DFT results

PtS4Sn in #156, +1.6% biaxial strain in the (0001) plane
functional: r2SCAN+D3(BJ)
energy relative to the unstrained cell: 6.402 meV/atom
mean in-plane stress, positive in tension: 2.993 GPa